First-principles data

When Pb2TeS (space group R-3m) (+1.5% biaxial strain in the (0001) plane) is calculated with DFT (PBE), the average volume per atom is 31.4 Å³/atom.
When Rb$_{4}$RhAuC$_{4}$ (space group P-3m1) is calculated with DFT (PBE), the average volume per atom is 27.8 Å³/atom.
We ran DFT (PBEsol) on IrPt$_{3}$Ge$_{4}$ (space group Pm) and found that its average volume per atom is 15.9 Å³/atom.
We ran DFT (PBE) on ScBN$_{2}$ (space group C2/m) (-2.4% biaxial strain in the (001) plane) and found that its average volume per atom is 9.2 Å³/atom.